ordered HgS0.4Te0.6 in I-4m2; hybrid DFT (HSE06); computed gap between filled and empty levels: 0.000 eV
Pb4 S5 Se1 Sn2 in Pm, bromine substitutional on sulfur (BrS) (site 1 of 5), substituted fraction x = 1/20; rVV10; computed gap between filled and empty levels: 0.000 eV